First-principles data

Crystal	Symmetry	Case	Method	Remark	Result	experimental value
CaZn3Te4	Pm, monoclinic	-	DFT (r2SCAN)	-	density 4.820 g/cm³; mean distance to the nearest neighbour 2.690 Å; lattice constant a 7.349 Å; lattice constant b 4.415 Å; lattice constant c 7.928 Å; β of the conventional cell 90.32 °	-
LaCo2SiAs	I4mm, tetragonal	-	PET-OMat-S (machine-learned potential)	-	formation energy -0.76 eV/atom	-
HfMoZn4	F-43m	-	HSE12	-	computed band gap 0.00 eV	-
SnPbGe7Si	Cm, monoclinic	-	PET-OMAD-S (machine-learned potential)	-	formation energy 0.10 eV/atom	-
Na2InNbO4	I-42m, tetragonal	-	GAM	doubtful: it relaxed to a cell whose proportions differ from the given one's by over 8%	hole mass (harmonic mean over directions) 2.236 m_e	-
InAl3Te4	P63mc	-	HSE06+D3(BJ)	-	electron effective mass 0.33 m_e	-
Ta2Se3	P21/m, monoclinic	(100) in-plane biaxial strain of +2.4%	DFT (PBEsol)	-	lowest optical phonon at the zone centre (negative if imaginary) 72.18 cm⁻¹	-
CaIrSn	P4/nmm, tetragonal	(001) in-plane biaxial strain of -1.5%	hybrid DFT (HSE06)	-	volume 22.7 Å³/atom	-
PdSb2	Pnnm, orthorhombic	-	optB86b-vdW	-	computed band gap 0.00 eV	PdSb2 (Pa-3): band gap = 0 eV (a metal, no gap)
PbHg2MgTe2S2	C2, monoclinic	-	PET-MAD-S 1.6 (machine-learned potential)	-	formation energy -0.51 eV/atom	-
CaMgS2	P4/mmm, tetragonal	+3.6% (001) biaxial strain, out-of-plane dimension fixed	r2SCAN+D4	-	computed smallest direct gap 2.699 eV	-
YTi2Al6	P6/mmm, hexagonal	-	HISS	-	volume 17.3 Å³/atom	-
ZrMn2As2	I4/mmm, tetragonal	-	PBEsol+DMFT	-	computed band gap 0.00 eV	-
SrMgAl4	P6/mmm, hexagonal	-	hybrid DFT (HSE06)	-	formation energy -0.15 eV/atom	-
CsLaSe2	R-3m, rhombohedral	-	hybrid DFT (HSE06)	-	computed band gap 2.96 eV	-
Ga5P2As2Sb	I-4m2	-	PET-OMat-S (machine-learned potential)	without LO-TO splitting	highest zone-center phonon 334 cm-1	-
Lu2S3	Fddd, orthorhombic	-	DFT (r2SCAN)	-	lowest optical phonon at the zone centre (negative if imaginary) 44.31 cm⁻¹; mean electronic relative permittivity 5.703; long-wavelength refractive index (mean over directions) 2.388	-
SnPbSSe	Cm	-	DFT (PBEsol)	-	formation energy -0.50 eV/atom	-
Cu3In	P63/mmc, hexagonal	-	DFT (r2SCAN)	-	resistivity at 300 K 5.5 μΩ cm	-
MgCd3HgO5	P1, triclinic	-	DFT-LDA	-	volume 15.1 Å³/atom	-
Ba4H4At3I	I4mm, tetragonal	-	DFT (r2SCAN)	-	volume 30.6 Å³/atom	-
TaSb2N3	P4/mmm, tetragonal	-	MACE-MPA-0 (machine-learned potential)	-	elastic constant C44 13.74 GPa; Poisson's ratio (Hill average) 0.328	-
Ca2Pt3Cu	R-3m, rhombohedral	-	DFT (PBEsol)	-	volume 17.7 Å³/atom	-
Mg2PbSiAs4	I-4, tetragonal	-	BEEF-vdW	-	electron effective mass 0.06 m_e	-